DFT results

potassium lanthanum fluoride (KLaF₄) [I4₁/amd, tetragonal] | DD-r2SCANH with spin-orbit coupling | theoretical bandgap 12.44 eV
LiSrAs [P213] | r2SCAN meta-GGA | ΔEf -1.11 eV per atom